Computed values

| formula | symmetry | system | method | 4-phonon scattering normalised by total scattering for heat-transporting modes at 300 K (phonon Boltzmann equation, MLFF) [%] | thermal-conductivity-weighted median phonon mean free path at 300 K from the BTE with a machine-learning interatomic potential [nm] | a-axis lattice thermal conductivity at 300 K (BTE, machine-learned potential) [W/m-K] | phononic thermal conductivity κ_ph parallel to the crystallographic b axis at 300 K from the BTE with a machine learning potential (MLP) [W/m-K] | lattice contribution to the c-axis thermal conductivity at 300 K from Boltzmann transport theory with a machine learning potential (MLP) [W/m-K] |
|---|---|---|---|---|---|---|---|---|
| Mg2CdS3 | Cc | temperature: 300 | Boltzmann equation in PET-MAD, on a structure that the potential relaxed and DFT didn't | 10.5 | 160.7 | 8.66 | 6.41 | 8.95 |